orthorhombic Ge3 Ni1 Pd5 (space group Amm2, #38) by MACE-MPA-0 (machine-learned potential) → formation energy -0.50 eV per atom